harmonic transition-state theory on rev-vdW-DF2 gives the reaction SiCl* → Cl* + Si* on Si-terminated MnP-type RhSi(011) (axes b < a < c) (remark: this method missed its lab check on barriers) a log10 k_fwd (s⁻¹) at 200 °C of 8.2, a log10 k_fwd (s⁻¹) at 300 °C of 8.9, a log10 k_fwd (s⁻¹) at 400 °C of 9.4 and a log₁₀(k_−1/s⁻¹), reverse step, per site with θ = 1 for each reacting adsorbate, T = 300 °C of 6.1. harmonic transition-state theory on RPBE//rev-vdW-DF2 predicts that the reaction Co(EtCp)2* → Co(EtCp)* + (EtCp)* on Al/Co-terminated CoAl(110) (remark: DFT didn't follow the whole path; the reactant is unbound in this method, so this means little) has a log10 k_fwd (s⁻¹) at 200 °C of 2.5, a log10 k_fwd (s⁻¹) at 300 °C of 4.4 and a log10 k_fwd (s⁻¹) at 400 °C of 5.7. harmonic transition-state theory on rev-vdW-DF2 gives the reaction Ru(CH2CHCHCH2)(PhEt)* + O* → Ru(CH2CHCCH2)(PhEt)* + OH* on Ru(10-15) (PhEt: ethylbenzene) (remark: this method missed its lab check on barriers) a log10 k_fwd (s⁻¹ per site, unit coverages) at 200 °C of -8.7, a log10 k_fwd (s⁻¹ per site, unit coverages) at 300 °C of -5.1, a log10 k_fwd (s⁻¹ per site, unit coverages) at 400 °C of -2.5 and a log₁₀(k_−1/s⁻¹), reverse step, per site with θ = 1 for each reacting adsorbate, T = 300 °C of -13.5. harmonic transition-state theory on RPBE//rev-vdW-DF2 predicts that H loss from CH3CCH* to give CH3CC* and H* on the N-terminated (10-11) facet of epsilon-TaN has a log10 k_fwd (s⁻¹) at 200 °C of 1.0, a log10 k_fwd (s⁻¹) at 300 °C of 3.3, a log10 k_fwd (s⁻¹) at 400 °C of 4.9, a log₁₀(k_−1/s⁻¹), reverse step, per site with θ = 1 for each reacting adsorbate, T = 300 °C of 2.7 and a log10 of the reaction probability per incident gas molecule at 300 °C of 0.0. harmonic transition-state theory on r2SCAN+rVV10//rev-vdW-DF2 predicts that the reaction Cu(acac)2* → Cu(CH3C(O)CHC(CH2)O)(acac)* + H* on Al-terminated θ-CuAl2(001) (acac: acetylacetonate) (remark: the same calculation in rev-vdW-DF2 missed its lab check on barriers; a bond is so stretched that an adsorbate may be little more than its pieces; it probably has a faster way to split) has a log10 k_fwd (s⁻¹) at 200 °C of 2.2, a log10 k_fwd (s⁻¹) at 300 °C of 4.1 and a log10 k_fwd (s⁻¹) at 400 °C of 5.5. harmonic transition-state theory on rev-vdW-DF2 gives the elementary step IrF2* + H* → IrF* + HF* on Ir(111) (remark: this method missed its lab check on barriers) a log10 k_fwd (s⁻¹ per site, unit coverages) at 200 °C of 9.6, a log10 k_fwd (s⁻¹ per site, unit coverages) at 300 °C of 10.0, a log10 k_fwd (s⁻¹ per site, unit coverages) at 400 °C of 10.3 and a log₁₀(k_−1/s⁻¹), reverse step, per site with θ = 1 for each reacting adsorbate, T = 300 °C of 6.9. harmonic transition-state theory on optB88-vdW//rev-vdW-DF2 gives the surface reaction AlH(CH3)2F(ads) + TiF3(ads) → Ti(CH3)F3(ads) + AlH(CH3)F(ads) on Al-terminated Al3Ti(110) (remark: the same calculation in rev-vdW-DF2 missed its lab check on barriers) a log10 k_fwd (s⁻¹ per site, unit coverages) at 200 °C of 6.7, a log10 k_fwd (s⁻¹ per site, unit coverages) at 300 °C of 7.5, a log10 k_fwd (s⁻¹ per site, unit coverages) at 400 °C of 8.1 and a log₁₀(k_−1/s⁻¹), reverse step, per site with θ = 1 for each reacting adsorbate, T = 300 °C of 4.2. harmonic transition-state theory on optB88-vdW//rev-vdW-DF2 gives CNH2* → NH2* + C* on the Si/Ti-terminated C54-TiSi2(131) surface (a < b < c) (remark: the same calculation in rev-vdW-DF2 missed its lab check on barriers; the surface itself rearranges) a log10 k_fwd (s⁻¹) at 200 °C of 3.9, a log10 k_fwd (s⁻¹) at 300 °C of 5.6, a log10 k_fwd (s⁻¹) at 400 °C of 6.8 and a log₁₀(k_−1/s⁻¹), reverse step, per site with θ = 1 for each reacting adsorbate, T = 300 °C of 2.3. harmonic transition-state theory on optB88-vdW//rev-vdW-DF2 predicts that the surface reaction Si2H6* + F* → SiH3SiH2* + HF* on the Si-terminated TaSi2(10-12) surface (remark: the same calculation in rev-vdW-DF2 missed its lab check on barriers; an adsorbate has partly split; a lower path, on which other bonds change too, may exist; a much lower path may exist) has a log10 k_fwd (s⁻¹ per site, unit coverages) at 200 °C of -7.1, a log10 k_fwd (s⁻¹ per site, unit coverages) at 300 °C of -3.2 and a log10 k_fwd (s⁻¹ per site, unit coverages) at 400 °C of -0.5. harmonic transition-state theory on optB88-vdW//rev-vdW-DF2 gives SiH2OC(CH3)(CHC(CH3)(O))(a) fragmentation to acac(a) + SiH2(a) on (110)-oriented CsCl-type RuSi with Ru and Si in the terminating layer (acac: acetylacetonate) (remark: the same calculation in rev-vdW-DF2 missed its lab check on barriers) a log10 k_fwd (s⁻¹) at 200 °C of 3.2, a log10 k_fwd (s⁻¹) at 300 °C of 5.1, a log10 k_fwd (s⁻¹) at 400 °C of 6.4 and a log₁₀(k_−1/s⁻¹), reverse step, per site with θ = 1 for each reacting adsorbate, T = 300 °C of 9.1. harmonic transition-state theory on rev-vdW-DF2 gives the CCHC(O)CHCC* fragmentation step giving CCCHCO* + CHC* on an Mo(110) slab (remark: this method missed its lab check on barriers) a log10 k_fwd (s⁻¹) at 200 °C of 2.4, a log10 k_fwd (s⁻¹) at 300 °C of 4.4, a log10 k_fwd (s⁻¹) at 400 °C of 5.7 and a log₁₀(k_−1/s⁻¹), reverse step, per site with θ = 1 for each reacting adsorbate, T = 300 °C of -0.4. harmonic transition-state theory on RPBE//rev-vdW-DF2 gives the decomposition of surface-bound CH2C(O)CHCCHCH to surface-bound CH2C(O)CHCCHC and hydrogen adatom on Rh(111) a log10 k_fwd (s⁻¹) at 200 °C of 7.9, a log10 k_fwd (s⁻¹) at 300 °C of 8.8, a log10 k_fwd (s⁻¹) at 400 °C of 9.5 and a log₁₀(k_−1/s⁻¹), reverse step, per site with θ = 1 for each reacting adsorbate, T = 300 °C of 8.7. harmonic transition-state theory on r2SCAN+rVV10//rev-vdW-DF2 gives the reaction SiCl2CH3* → SiClCH3* + Cl* on Cu(111) (remark: the same calculation in rev-vdW-DF2 missed its lab check on barriers) a log10 k_fwd (s⁻¹) at 200 °C of 10.6, a log10 k_fwd (s⁻¹) at 300 °C of 11.0, a log10 k_fwd (s⁻¹) at 400 °C of 11.3 and a log₁₀(k_−1/s⁻¹), reverse step, per site with θ = 1 for each reacting adsorbate, T = 300 °C of 9.7. harmonic transition-state theory on RPBE//rev-vdW-DF2 predicts that the splitting of SiClN(CH3)2* into N(CH3)2* and SiCl* on the Mo3Si(110) surface with silicon as the outermost layer has a log10 k_fwd (s⁻¹) at 200 °C of 6.6, a log10 k_fwd (s⁻¹) at 300 °C of 7.7, a log10 k_fwd (s⁻¹) at 400 °C of 8.5 and a log₁₀(k_−1/s⁻¹), reverse step, per site with θ = 1 for each reacting adsorbate, T = 300 °C of 9.2. harmonic transition-state theory on optB88-vdW//rev-vdW-DF2 gives the dissociation of adsorbed C2H2 into 2 adsorbed CH on Si-terminated IrSi(011) (lattice parameters b < a < c) (remark: the same calculation in rev-vdW-DF2 missed its lab check on barriers; a much lower path may exist) a log10 k_fwd (s⁻¹) at 200 °C of -10.6, a log10 k_fwd (s⁻¹) at 300 °C of -6.4, a log10 k_fwd (s⁻¹) at 400 °C of -3.5, a log₁₀(k_−1/s⁻¹), reverse step, per site with θ = 1 for each reacting adsorbate, T = 300 °C of 5.7 and a log10 of the reaction probability per incident gas molecule at 300 °C of -5.9. harmonic transition-state theory on optB88-vdW//rev-vdW-DF2 gives CNH(a) → CN(a) + H(a) on Al3Sc(111)-Al/Sc (remark: the same calculation in rev-vdW-DF2 missed its lab check on barriers) a log10 k_fwd (s⁻¹) at 200 °C of 4.6, a log10 k_fwd (s⁻¹) at 300 °C of 6.3 and a log10 k_fwd (s⁻¹) at 400 °C of 7.5. harmonic transition-state theory on rev-vdW-DF2 gives the decomposition of surface-bound AlHCl2 to surface-bound AlHCl and chlorine adatom on Ni(111) (remark: this method missed its lab check on barriers; DFT didn't follow the whole path) a log10 k_fwd (s⁻¹) at 200 °C of 12.2, a log10 k_fwd (s⁻¹) at 300 °C of 12.2, a log10 k_fwd (s⁻¹) at 400 °C of 12.2, a log₁₀(k_−1/s⁻¹), reverse step, per site with θ = 1 for each reacting adsorbate, T = 300 °C of 10.6 and a log10 of the reaction probability per incident gas molecule at 300 °C of 0.0. harmonic transition-state theory on RPBE//rev-vdW-DF2 gives the reaction SiHBr* → SiBr* + H* on Si-terminated hexagonal MoSi2(10-11) a log10 k_fwd (s⁻¹) at 200 °C of 13.0, a log10 k_fwd (s⁻¹) at 300 °C of 13.1, a log10 k_fwd (s⁻¹) at 400 °C of 13.1 and a log₁₀(k_−1/s⁻¹), reverse step, per site with θ = 1 for each reacting adsorbate, T = 300 °C of 8.3. harmonic transition-state theory on rev-vdW-DF2 predicts that the decomposition of surface-bound CHCHCHCHCHO to surface-bound CHCHCHCHCO and hydrogen adatom on Co(0001) (remark: this method missed its lab check on barriers) has a log10 k_fwd (s⁻¹) at 200 °C of 11.2, a log10 k_fwd (s⁻¹) at 300 °C of 11.5, a log10 k_fwd (s⁻¹) at 400 °C of 11.8 and a log₁₀(k_−1/s⁻¹), reverse step, per site with θ = 1 for each reacting adsorbate, T = 300 °C of 9.3. harmonic transition-state theory on rev-vdW-DF2 gives the reaction CH3NCH2* → CH3NCH* + H* on Hf/N-terminated HfN(100) (remark: this method missed its lab check on barriers; the program warned about an electronic state) a log10 k_fwd (s⁻¹) at 200 °C of 6.7, a log10 k_fwd (s⁻¹) at 300 °C of 7.8, a log10 k_fwd (s⁻¹) at 400 °C of 8.6, a log₁₀(k_−1/s⁻¹), reverse step, per site with θ = 1 for each reacting adsorbate, T = 300 °C of 8.1 and a log10 of the reaction probability per incident gas molecule at 300 °C of 0.0. harmonic transition-state theory on r2SCAN+rVV10//rev-vdW-DF2 gives CH3CH2CH3_ad → CH3CH2CH2_ad + H_ad on PtSi (011) (Si-terminated, axes b < a < c) (remark: the same calculation in rev-vdW-DF2 missed its lab check on barriers) a log10 k_fwd (s⁻¹) at 200 °C of 1.2, a log10 k_fwd (s⁻¹) at 300 °C of 3.0, a log10 k_fwd (s⁻¹) at 400 °C of 4.2, a log₁₀(k_−1/s⁻¹), reverse step, per site with θ = 1 for each reacting adsorbate, T = 300 °C of -8.2 and a log10 of the reaction probability per incident gas molecule at 300 °C of -9.2. harmonic transition-state theory on rev-vdW-DF2 predicts that the reaction Mo(HBr)(NH2)Br2* → Mo(NH2)Br2* + HBr* on Mo/N-terminated β-Mo2N(001) (remark: this method missed its lab check on barriers) has a log10 k_fwd (s⁻¹) at 200 °C of 8.5, a log10 k_fwd (s⁻¹) at 300 °C of 9.3, a log10 k_fwd (s⁻¹) at 400 °C of 9.9 and a log₁₀(k_−1/s⁻¹), reverse step, per site with θ = 1 for each reacting adsorbate, T = 300 °C of 8.2. harmonic transition-state theory on rev-vdW-DF2 gives the reaction SiO* → O* + Si* on Ni-terminated δ-Ni2Si(100) (axes b < a < c) (remark: this method missed its lab check on barriers) a log10 k_fwd (s⁻¹) at 200 °C of 5.0, a log10 k_fwd (s⁻¹) at 300 °C of 6.4, a log10 k_fwd (s⁻¹) at 400 °C of 7.4 and a log10 of the reaction probability per incident gas molecule at 300 °C of 0.0. harmonic transition-state theory on r2SCAN+rVV10//rev-vdW-DF2 predicts that splitting of chemisorbed CH3C(C)CH2 into adsorbed CH3C(C)CH and a hydrogen adatom on Al-terminated RuAl(100) (remark: the same calculation in rev-vdW-DF2 missed its lab check on barriers) has a log10 k_fwd (s⁻¹) at 200 °C of 0.8, a log10 k_fwd (s⁻¹) at 300 °C of 3.0, a log10 k_fwd (s⁻¹) at 400 °C of 4.5 and a log₁₀(k_−1/s⁻¹), reverse step, per site with θ = 1 for each reacting adsorbate, T = 300 °C of 7.6. harmonic transition-state theory on r2SCAN+rVV10//rev-vdW-DF2 gives the elementary step cyclo[C(CH2CH3)(SiI)CHCHCHCH]_ads → cyclo[C(CH2CH3)(Si)CHCHCHCH]_ads + I_ads at the Si-terminated CoSi2(111) surface (remark: the same calculation in rev-vdW-DF2 missed its lab check on barriers; the saddle has no imaginary mode on a rigid slab; an earlier saddle may be higher) a log10 k_fwd (s⁻¹) at 200 °C of 9.3, a log10 k_fwd (s⁻¹) at 300 °C of 10.2, a log10 k_fwd (s⁻¹) at 400 °C of 10.8 and a log₁₀(k_−1/s⁻¹), reverse step, per site with θ = 1 for each reacting adsorbate, T = 300 °C of 4.0. harmonic transition-state theory on rev-vdW-DF2 predicts that splitting of chemisorbed SiClF2 into adsorbed SiClF and a fluorine adatom on Si-terminated NbSi2(10-12) (remark: this method missed its lab check on barriers) has a log10 k_fwd (s⁻¹) at 200 °C of 9.9, a log10 k_fwd (s⁻¹) at 300 °C of 10.4, a log10 k_fwd (s⁻¹) at 400 °C of 10.7 and a log₁₀(k_−1/s⁻¹), reverse step, per site with θ = 1 for each reacting adsorbate, T = 300 °C of 12.3. harmonic transition-state theory on RPBE//rev-vdW-DF2 predicts that the reaction Ni(cyclo[C(CHCH3)CHCHCHCH])* → Ni* + cyclo[C(CHCH3)CHCHCHCH]* on Al/Ni-terminated NiAl(110) precovered with 2.1 I per nm² (lateral cell area: 0.94 nm²) (remark: only an estimate, as no saddle converged) has a log10 k_fwd (s⁻¹) at 200 °C of -8.9, a log10 k_fwd (s⁻¹) at 300 °C of -5.1, a log10 k_fwd (s⁻¹) at 400 °C of -2.5 and a log₁₀(k_−1/s⁻¹), reverse step, per site with θ = 1 for each reacting adsorbate, T = 300 °C of 3.7. harmonic transition-state theory on r2SCAN+rVV10//rev-vdW-DF2 predicts that splitting of chemisorbed CH3NH into adsorbed CH2NH and a hydrogen adatom on Si-terminated NiSi2(111) (remark: the same calculation in rev-vdW-DF2 missed its lab check on barriers) has a log10 k_fwd (s⁻¹) at 200 °C of 1.5, a log10 k_fwd (s⁻¹) at 300 °C of 3.3, a log10 k_fwd (s⁻¹) at 400 °C of 4.6 and a log₁₀(k_−1/s⁻¹), reverse step, per site with θ = 1 for each reacting adsorbate, T = 300 °C of 9.3. harmonic transition-state theory on optB88-vdW//rev-vdW-DF2 gives the reaction cyclo[CH2CH2CH2CHCHCH]* → chd* + H* on Al-terminated γ-TiAl(110) (chd: 1,3-cyclohexadiene) (remark: the same calculation in rev-vdW-DF2 missed its lab check on barriers) a log10 k_fwd (s⁻¹) at 200 °C of 3.4, a log10 k_fwd (s⁻¹) at 300 °C of 5.1, a log10 k_fwd (s⁻¹) at 400 °C of 6.3 and a log₁₀(k_−1/s⁻¹), reverse step, per site with θ = 1 for each reacting adsorbate, T = 300 °C of 5.1. harmonic transition-state theory on RPBE//rev-vdW-DF2 gives the elementary step Al(N(CH3)2)(Cp)* → Al(N(CH3)2)* + (Cp)* on the mixed Al/Rh termination of RhAl(110) (remark: no saddle, and the path may rise further) a log10 k_fwd (s⁻¹) at 200 °C of 11.4, a log10 k_fwd (s⁻¹) at 300 °C of 11.5, a log10 k_fwd (s⁻¹) at 400 °C of 11.6 and a log₁₀(k_−1/s⁻¹), reverse step, per site with θ = 1 for each reacting adsorbate, T = 300 °C of 8.3.